BiGeSbSe4 (R3m) was studied in DFT-HSE06, where its theoretical min. direct gap equals 0.63 eV. Within r2SCAN, for the best-conducting or the mean polarisation, rhombohedral K2MoGe2 (R-3) (wavelength: 555, thickness: 200) (remark: above a zero of ε1 at 0.61 eV that is too damped to count) is found to have an Epl of the lowest plasmon mode (best-conducting or average polarization) of 11.77 eV. InSiHSe4 (P21) was studied in r2SCAN+rVV10, where its heat of formation equals -0.4 eV/atom. Within a learned potential, harmonic, on a structure that the potential relaxed and DFT didn't, hexagonal HgTl2 (P6222) is found to have a MLIP-predicted lowest ω_opt(Γ) (< 0 if imaginary) of -5 cm^-1, a highest Γ-point phonon frequency without LO-TO splitting (machine-learning potential) of 80 cm^-1, a lowest phonon frequency at cell-doubling wavevectors from a machine-learning potential (negative if imaginary) of -5 cm^-1, a MLIP minimum phonon frequency ω_min (negative if imaginary, otherwise 0) of -5 cm^-1 and a phonon ω_max (MLIP) of 89 cm^-1. trigonal Rh2AlSi2 (P-3m1) was studied in DFT-r2SCAN, where its heat of formation equals -0.7 eV/atom. ringwoodite (Mg2SiO4) was studied in DFT-HSE06, where its heat of formation equals -2.9 eV/atom. As measured, Mg2SiO4 (Fd-3m) has a formation enthalpy of -2127 kJ/mol (ringwoodite, 298 K). orthorhombic Ta2O5 (Cmmm) was studied in DFT-r2SCAN, where its ρ_calc equals 7.60 g/cm^3, its energy above the lowest-energy combination of other phases equals 14 meV per atom and its atomization energy per atom equals 7.38 eV/atom. Experimentally, Ta2O5 (orthorhombic) has a density of 8.27 g/cm³. Experimentally, Ta2O5 (rhombic) has a cohesive energy of 7.1745 eV per atom (0 K). NH4F-I was studied in r2SCAN+D3, where its heat of formation equals -0.9 eV/atom. When it is measured, the formation enthalpy is -463.96 kJ/mol (solid, 298 K). Within DFT-r2SCAN, tetragonal LuAu3 (I4/mmm) is found to have a magnetization M of 0.0 μ_B/atom. Within DFT-r2SCAN, hexagonal La3CuGeO7 (P63) is found to have an electronic contribution to the dielectric constant of 4.55, a lowest optical phonon frequency at Γ of 63 cm^-1, a maximum zone-center phonon frequency with LO-TO splitting of 779 cm^-1 and a mean wavenumber of the polar vibrational modes of 128 cm^-1. orthorhombic Mg2PdO4 (Imma) was studied in DFT-r2SCAN, where its isotopically pure average lattice thermal conductivity at 300 K (r2SCAN, BTE) equals 40.60 W/m·K and its four-phonon scattering rate of heat-carrying phonons normalized to their total rate at 300 K (Boltzmann equation, r2SCAN functional) equals 3 %. orthorhombic SrGeH (Cmcm) was studied in DFT-PBEsol, where its V/N equals 19 Å3/atom. Within DFT-r2SCAN, tetragonal LiBa2LaPb2 (P-4m2) is found to have a heat of formation of -0.7 eV/atom. InSn (Pmmm) was studied in DFT-r2SCAN, where its V/N equals 27 Å3/atom. orthorhombic NaCu2O3 (Cmmm) was studied in DFT-r2SCAN, where its V/N equals 12 Å3/atom. Within r2SCAN+rVV10, tetragonal Nd2SbTe3 (P4mm) is found to have a V/N of 30 Å3/atom. Within r2SCAN+rVV10, hexagonal ScNiAs (P-62m) is found to have a heat of formation of -1.1 eV/atom. monoclinic Lu2AgCuTe4 (Cm) was studied in r2SCAN+rVV10, where its V/N equals 28 Å3/atom. hexagonal CuNbSe2 (P63mc) was studied in DFT-r2SCAN, where its ρ_calc equals 6.92 g/cm^3, its energy above the lowest-energy combination of other phases equals 65 meV per atom and its atomization energy per atom equals 4.55 eV/atom. Within DFT-PBEsol, Ca2Pt (Fm-3m) is found to have an electrical resistivity of a square nanowire 8 nm wide at 300 K of 52.8 micro-ohm cm. rhombohedral Lu2CI2 (R-3m) was studied in r2SCAN+D4, where its V/N equals 26 Å3/atom. Within Boltzmann equation in PET-OMAD, on a structure that the potential relaxed and DFT didn't, orthorhombic BaPtO2 (Cmcm) (temperature: 300) is found to have a directionally averaged lattice contribution to the thermal conductivity at 300 K (MLFF + BTE) of 4.64 W/m·K, a κph at 300 K along the most thermally conductive direction, from the BTE using a machine learning potential (MLP) of 8.27 W/m·K, a smallest eigenvalue of κ_lat (ML potential, phonon BTE, T = 300 K) of 2.09 W/m·K, a ratio of κL along the most conductive direction to that along the least conductive at 300 K (Boltzmann transport, ML interatomic potential) of 3.95, a mean lattice contribution to the thermal conductivity at 300 K with all elements monoisotopic (Boltzmann equation, machine-learnt potential) of 4.67 W/m·K and a mean frequency-normalised phonon linewidth at 300 K from MLIP-based Boltzmann transport of 3.0 %. Within DFT-HSE06, Nb2TeO7 (P21/c) is found to have a theoretical energy band gap of 3.0 eV. Hf2Pb (I4/mmm) was studied in PBEsol, from the Fermi surface, where its average plasma frequency ωp equals 4.67 eV.